First-principles data

With r²SCAN+rVV10, we obtain for a surface N atom (bonded to 2 Si, and to Si of the adsorbate; 0.1 Å below the adsorbate-free surface's top heavy atom) beside reacted SiMe3(NMe2) (split into C4H11NSi (on N and Si), H (on N) and CH3 (on Si)) on bare β-Si3N4(0001) (coverage 0.67 per nm²) (remark: the surface is metastable, as it has a lower form; other products may be lower) a minimum bond distance r_min(N–Si) of 1.76 Å, a N-Si bond length (max) of 1.84 Å and a substrate–adsorbate bond distance d(N–Si) of 1.79 Å.
With r²SCAN+rVV10, we obtain for an N atom (in H9NSi3; bonded to 3 Si, and to Mg of the surface) of reacted trisilylamine (rearranged) on bare (100) face of MgO (adsorption density 0.71 nm⁻²) (remark: other products may be lower) a minimum bond distance r_min(N–Si) of 1.70 Å, a N-Si bond length (max) of 1.97 Å, a d(N–Mg_surf) of 2.15 Å and a Δz above the uppermost heavy atom of the adsorbate-free surface of 2.1 Å.
With r²SCAN+rVV10, we obtain for an N atom (in H8NSi3; bonded to 3 Si) of reacted trisilylamine (split into H8NSi3 (on O) and H (on Ga)) on amorphous InGaZnO4 surface at a coverage of 6.9 OH per nm² (adsorption density 0.86 nm⁻²) (remark: one small patch, and a learned potential made the glass; the surface is metastable, as it has a lower form; other products may be lower) a minimum bond distance r_min(N–Si) of 1.73 Å, a N-Si bond length (max) of 1.74 Å and a Δz above the uppermost heavy atom of the adsorbate-free surface of 1.7 Å.
Calculations on an N atom (in H7NSi3; bonded to 3 Si, and to Si of the surface) of reacted trisilylamine (split into H7NSi3 (on Ni and Si), H (on Si) and H (on Ni)) on clean (010)-oriented NiSi surface (Pnma convention, b shorter than a and c) (adsorption density 0.89 nm⁻²) with r²SCAN+rVV10 (remark: the thin slab distorts; the surface is metastable, as it has a lower form; other products may be lower) yield a minimum bond distance r_min(N–Si) of 1.81 Å, a N-Si bond length (max) of 1.88 Å, a d(N–Si_surf) of 1.88 Å and a Δz above the uppermost heavy atom of the adsorbate-free surface of 1.7 Å.
With r²SCAN+rVV10, we obtain for an N atom (in H6NSi3; bonded to 3 Si) of reacted trisilylamine (split into H6NSi3 (on Mo and O) and 3 × H (on Mo)) on Mo(110) surface with a 1/2 ML (2×1) oxygen overlayer in threefold sites (adsorption density 0.89 nm⁻²) (remark: other products may be lower) a minimum bond distance r_min(N–Si) of 1.72 Å, a N-Si bond length (max) of 1.80 Å and a Δz above the uppermost heavy atom of the adsorbate-free surface of 2.1 Å.
With r²SCAN+rVV10, we obtain for an N atom (in H5NSi3; bonded to 3 Si, and to Co of the surface) of reacted trisilylamine (split into H8NSi3 (on Co) and H (on Co)) on adsorbate-free Co(0001) (adsorption density 1.19 nm⁻²) (remark: other products may be lower) a minimum bond distance r_min(N–Si) of 1.78 Å, a N-Si bond length (max) of 1.79 Å, a d(N–Co_surf) of 2.23 Å and a Δz above the uppermost heavy atom of the adsorbate-free surface of 2.2 Å.
Calculations on an N atom (bonded to 3 Si of the surface) of reacted NF3 (split into N (on Si) and 3 × F (on Si)) on clean Si(100)-p(2×2) surface with asymmetric dimers (adsorption density 0.85 nm⁻²) with r²SCAN+rVV10 (remark: other products may be lower) yield a shortest adsorbate–surface N–Si distance of 1.71 Å, a longest adsorbate–surface N–Si bond of 1.80 Å and a Δz above the uppermost heavy atom of the adsorbate-free surface of -0.5 Å.